First-principles data

Formula, Symmetry, System, Functional, "Near-Fermi-level density of states (DOS, window half-width ≈ 0.4 eV) [states/eV per atom]"
TaV4Cr, F-43m, "Nb-for-Ta substitution, 1 in 4", PBE, 0.761
ordered TiSi0.5Ge0.5, Pmmm, "As-for-Si substitution, 1 in 8", PBE, 0.653
ordered Sn0.25Si0.75, R-3m, -, PBEsol, 0.105
Mo9B5P, Cmmm, close pair, LDA, 0.579